Task: estimate the the learned potential PET-MAD result for SrIr3Si2 (space group No. 191).
Answer: energy above this phase of the most stable alternative polymorph from a structure search 150 meV atom⁻¹